First-principles data

Ta3P5 (Cmcm, no. 63), under biaxial strain of -1.5% in the (010) plane / r²SCAN+SOC / density of states N(E) averaged over approximately E_F ± 0.4 eV 0.517 states/eV per atom
Sc3HfZr2Ni6 (C2/m), -1% biaxial strain in the (001) plane / PBEsol / density of states N(E) averaged over approximately E_F ± 0.4 eV 0.879 states/eV per atom / E_strain 1.686 meV atom⁻¹ / average in-plane stress (tensile positive) -1.732 GPa
In6BiSbTe4 (C2/m, no. 12) / PBEsol / density of states N(E) averaged over approximately E_F ± 0.4 eV 0.354 states/eV per atom / frequency of the highest optical mode at Γ in the computed cell 124.7 cm⁻¹ / ΔH_mix relative to In3SbTe2 (P-3m1) and In3BiTe2 (P-3m1) 1.406 meV atom⁻¹
Ti3GaC (Cmcm) / WC / density of states N(E) averaged over approximately E_F ± 0.4 eV 0.697 states/eV per atom